Simulation summary

Within DFT (PBEsol), a Zr2CN(100) slab (P4/nmm, #129) (t_film = 6.5 Å) is found to have an average nearest-neighbour interatomic distance of 2.164 Å, a film thickness measured between the outermost atomic centers of 4.747 Å and a minimum interatomic distance of 2.145 Å.
an ordered ZnS0.75Se0.25(11-20) slab (P3m1, #156) (t_film = 5.7 Å) was studied in DFT (r2SCAN), where its average nearest-neighbour interatomic distance equals 2.289 Å, its film thickness measured between the outermost atomic centers equals 4.333 Å and its minimum interatomic distance equals 2.241 Å.
Within DFT (PBEsol), an ordered Ge0.5SiSn0.5C(11-20) slab (P3m1, #156) (t_film = 7.0 Å) is found to have an average nearest-neighbour interatomic distance of 1.974 Å, a film thickness measured between the outermost atomic centers of 6.845 Å and a minimum interatomic distance of 1.789 Å.
Within DFT (PBE), a (11-20) film of HfAl (about 8 Å thick, with Lu for the outermost Al) is found to have an average nearest-neighbour interatomic distance of 2.920 Å, a thickness t measured between outermost atomic centres of 6.520 Å and a nearest-neighbour separation between a substitutional atom and the host film of 3.028 Å.
a TaSiC2(11-20) slab (R3m, #160) (t_film = 8.0 Å) was studied in DFT (PBEsol), where its average nearest-neighbour interatomic distance equals 1.901 Å, its film thickness measured between the outermost atomic centers equals 6.527 Å and its minimum interatomic distance equals 1.807 Å.
Within PBE+D3(BJ), a sheet of MoSSe (P6_3mc, #186) (number of layers: 1) is found to have an average nearest-neighbour interatomic distance of 2.447 Å, a thickness t measured between outermost atomic centres of 3.245 Å and a cell length a of 3.215 Å.
Within DFT (PBEsol), a rock salt potassium chloride(001) slab (Fm-3m, #225) (t_film = 12.4 Å) is found to have an average nearest-neighbour interatomic distance of 3.101 Å, a film thickness measured between the outermost atomic centers of 9.375 Å and a minimum interatomic distance of 3.091 Å.
Within DFT (PBE), a MgZn2O3(110) slab (Cmc2_1, #36) (t_film = 9.7 Å) is found to have an average nearest-neighbour interatomic distance of 1.935 Å, a film thickness measured between the outermost atomic centers of 9.076 Å and a minimum interatomic distance of 1.871 Å.
Within DFT (PBE), the (11-20) surface of HfSi (P63/mmc) (5.6 Å film) is found to have an average nearest-neighbour interatomic distance of 2.645 Å, a film thickness measured between the outermost atomic centers of 3.732 Å and a minimum interatomic distance of 2.617 Å.
Within DFT (r2SCAN), the (100) surface of Hg3SeTe2 (I-4m2) (9.0 Å film) is found to have an average nearest-neighbour interatomic distance of 2.701 Å, a film thickness measured between the outermost atomic centers of 7.443 Å and a minimum interatomic distance of 2.604 Å.
Within DFT (PBEsol), the (11-20) surface of LiCdSn (P63/mmc) (9.6 Å film) is found to have an average nearest-neighbour interatomic distance of 2.872 Å, a film thickness measured between the outermost atomic centers of 7.594 Å and a minimum interatomic distance of 2.812 Å.
Within DFT (PBE), a (10-10) film of iron monosilicide (FeSi) (≈7 Å thick, Si → Ge substitution at the outermost Si sites) is found to have an average nearest-neighbour interatomic distance of 2.362 Å, a thickness t measured between outermost atomic centres of 6.788 Å and a nearest-neighbour separation between a substitutional atom and the host film of 2.453 Å.
Within DFT (PBEsol), a rock salt lead telluride(110) slab (t_film = 6.8 Å) is found to have an average nearest-neighbour interatomic distance of 3.141 Å, a film thickness measured between the outermost atomic centers of 4.452 Å and a minimum interatomic distance of 3.096 Å.
Within DFT (PBE), a (001) film of ScAu2 (≈13 Å thick, Au → Li substitution at the outermost Au sites) is found to have an average nearest-neighbour interatomic distance of 2.918 Å, a thickness t measured between outermost atomic centres of 12.71 Å and a nearest-neighbour separation between a substitutional atom and the host film of 3.257 Å.
Within DFT (PBEsol), a (100) film of tellurium (Te) (≈11 Å thick, Te → Se substitution at the outermost Te sites) is found to have an average nearest-neighbour interatomic distance of 2.806 Å, a thickness t measured between outermost atomic centres of 7.776 Å and a nearest-neighbour separation between a substitutional atom and the host film of 2.721 Å.
Within DFT (PBEsol), a RhCo4(110) slab (I4/m, #87) (t_film = 7.9 Å) is found to have an average nearest-neighbour interatomic distance of 2.385 Å, a film thickness measured between the outermost atomic centers of 6.843 Å and a minimum interatomic distance of 2.345 Å.
Within DFT (PBEsol), an In2NAs(11-20) slab (P3m1, #156) (t_film = 3.9 Å) is found to have an average nearest-neighbour interatomic distance of 2.179 Å, a film thickness measured between the outermost atomic centers of 3.205 Å and a minimum interatomic distance of 2.044 Å.
A sheet of SnSTe (P3m1, #156) (5-layer slab) was studied in r2SCAN+D3(BJ), where its average nearest-neighbour interatomic distance equals 2.728 Å, its thickness t measured between outermost atomic centres equals 28.41 Å and its average interlayer spacing equals 6.295 Å.
Within DFT (PBEsol), a GaAlO3(11-20) slab (R3c, #161) (t_film = 9.8 Å) is found to have an average nearest-neighbour interatomic distance of 1.857 Å, a film thickness measured between the outermost atomic centers of 9.334 Å and a minimum interatomic distance of 1.759 Å.
Within DFT (PBEsol), a (10-10) film of boron nitride (BN) (≈9 Å thick, B → Al substitution at the outermost B sites) is found to have an average nearest-neighbour interatomic distance of 1.569 Å, a thickness t measured between outermost atomic centres of 7.997 Å and a nearest-neighbour separation between a substitutional atom and the host film of 1.800 Å.
Within DFT (PBE), the (100) surface of AlGaN2 (Pca21) (5.5 Å film) is found to have an average nearest-neighbour interatomic distance of 1.820 Å, a film thickness measured between the outermost atomic centers of 3.612 Å and a minimum interatomic distance of 1.779 Å.
Within r2SCAN+D3(BJ), a sheet of 3R-NbS2 (R3m) (4 layers) is found to have an average nearest-neighbour interatomic distance of 2.471 Å, a thickness t measured between outermost atomic centres of 21.29 Å and an average interlayer spacing of 6.062 Å.
Within DFT (PBEsol), the (110) surface of HfWCo (Fmmm) (8.5 Å film) is found to have an average nearest-neighbour interatomic distance of 2.494 Å, a film thickness measured between the outermost atomic centers of 6.903 Å and a minimum interatomic distance of 2.435 Å.
Within DFT (PBEsol), a RuNiGaAl(110) slab (P4mm, #99) (t_film = 8.4 Å) is found to have an average nearest-neighbour interatomic distance of 2.482 Å, a film thickness measured between the outermost atomic centers of 6.604 Å and a minimum interatomic distance of 2.405 Å.
Within DFT (PBEsol), a CrFe2(10-10) slab (P-3m1, #164) (t_film = 13.7 Å) is found to have an average nearest-neighbour interatomic distance of 2.367 Å, a film thickness measured between the outermost atomic centers of 12.38 Å and a minimum interatomic distance of 2.310 Å.
Within DFT (PBE), the (11-20) surface of YCd2 (P6/mmm) (7.4 Å film) is found to have an average nearest-neighbour interatomic distance of 3.044 Å, a film thickness measured between the outermost atomic centers of 5.230 Å and a minimum interatomic distance of 2.916 Å.
an YRu2P2(100) slab (I4/mmm, #139) (t_film = 4.0 Å) was studied in DFT (PBEsol), where its average nearest-neighbour interatomic distance equals 2.389 Å, its film thickness measured between the outermost atomic centers equals 2.075 Å and its minimum interatomic distance equals 2.274 Å.
Within DFT (PBE), the (10-10) surface of Fe2Si (P-3m1) (13.6 Å film) is found to have an average nearest-neighbour interatomic distance of 2.374 Å, a film thickness measured between the outermost atomic centers of 12.54 Å and a minimum interatomic distance of 2.345 Å.
A sheet of WSSe (P3m1) (1 layer) was studied in PBE+D3(BJ), where its average nearest-neighbour interatomic distance equals 2.456 Å, its thickness t measured between outermost atomic centres equals 3.264 Å and its cell length a equals 3.222 Å.
Within DFT (PBE), the (101) surface of PtSi4 (P4/nbm) (7.3 Å film) is found to have an average nearest-neighbour interatomic distance of 2.417 Å, a film thickness measured between the outermost atomic centers of 5.856 Å and a minimum interatomic distance of 2.357 Å.
Within DFT (PBE), a TiMoP2(010) slab (Imm2, #44) (t_film = 5.0 Å) is found to have an average nearest-neighbour interatomic distance of 2.398 Å, a film thickness measured between the outermost atomic centers of 3.333 Å and a minimum interatomic distance of 2.331 Å.
Within rev-vdW-DF2, a sheet of Sb2SeTe2 (Cm) (1 layer) is found to have an average nearest-neighbour interatomic distance of 2.947 Å, a thickness t measured between outermost atomic centres of 7.384 Å, a cell length a of 4.197 Å and a b lattice parameter of 7.266 Å.